{"formula": "hafnium oxide", "case": "primary knock-on oxygen atom, baddeleyite-type monoclinic phase with a < b < c and β = 99°, site with 3 Hf neighbours, 192-atom cell, T = 0 K", "xc": "r2SCAN molecular dynamics", "remark": "this method missed its lab check in oxides", "mean TDE (threshold displacement energy) for any persistent damage, from 6 random directions [eV]": 43.3, "minimum E_d over 12 tried directions, any surviving damage [eV]": 21.6, "average threshold displacement energy for a Frenkel pair (not necessarily of the PKA), 6 randomly chosen directions [eV]": 43.3, "minimum E_d for Frenkel-pair formation over 12 recoil directions, any atom displaced [eV]": 21.6}
{"formula": "α-cristobalite SiO2(101) with a single-silanol density of 4.9 nm⁻²", "case": "band of the O-H stretch of weakly hydrogen-bonded OH bonded to Si (the lower in wavenumber of 2 such; one mode per cell) at the reacting site before the step O-HfBr3* + H → O-HfBr2* + HBr (earlier: HfBr4 binds at O-H and loses Br as HBr), cell area 1.6 nm²", "xc": "rev-vdW-DF2", "avg. bond length (stretching bonds) [Å]": 0.981}